DFT results

[RPBE] ZrHf2O(001) slab (Cc): adsorption energy of O by RPBE = -3.22 eV